DFT results

Within PBEsol on rescaled r²SCAN geometries, a free-standing 0.72 nm thick (110) film of Al3Sc (Pm-3m) (5 atomic layers, both faces Al-terminated, with 4.2 F atoms/nm² adsorbed in an ordered layer on the top face) (remark: not checked against measurements) is found to have a surface binding energy per adsorbed F atom with respect to ½ F₂ (negative if favourable, not ZPE-corrected) of -4.62 eV.
Within DFT-r2SCAN, a free-standing 1.24 nm thick (111) film of NiSi2 (Fm-3m) (12 atomic layers, both faces Si-terminated and cut 0.78 Å above the next Ni layer, with 8 F atoms/nm² adsorbed in an ordered layer on the top face) (remark: not checked against measurements) is found to have a surface binding energy per adsorbed F atom with respect to ½ F₂ (negative if favourable, not ZPE-corrected) of -4.20 eV.